vdW-DF2 gives the (001) surface of TaRhP (Pnma) (10.7 Å film) a density of electronic states g(E) within roughly 0.2 eV on either side of the Fermi level of 0.810 states/eV per atom.

r2SCAN gives the (010) facet of Sc3SiSe2 (Immm) (film thickness 10.8 Å) a density of electronic states g(E) within roughly 0.2 eV on either side of the Fermi level of 0.291 states/eV per atom.

MS1 gives a (100) film of Ca2Pd2Bi (about 8 Å thick (on the ordered crystal's own axes), with Ba for the outermost Ca) (remark: doubtful) a density of electronic states g(E) within roughly 0.2 eV on either side of the Fermi level of 0.396 states/eV per atom.

r2SCAN-L predicts that Ag2Cu7 (Immm) has a density of electronic states g(E) within roughly 0.2 eV on either side of the Fermi level of 0.275 states/eV per atom.

r2SCAN gives Ca3ZnAl3Sn2 (P-62m) a density of electronic states g(E) within roughly 0.2 eV on either side of the Fermi level of 0.350 states/eV per atom.

LDA predicts that the (100) surface of Pt3Pd7 (C2/m) (20.6 Å film) has a density of electronic states g(E) within roughly 0.2 eV on either side of the Fermi level of 2.053 states/eV per atom.

HSE06 gives the (110) facet of YAg8 (I4/mmm) (film thickness 18.6 Å) a density of electronic states g(E) within roughly 0.2 eV on either side of the Fermi level of 0.386 states/eV per atom.

r2SCAN+D3(BJ)-ATM gives Sc3RhGa2 (P4/mmm) a density of electronic states g(E) within roughly 0.2 eV on either side of the Fermi level of 0.460 states/eV per atom.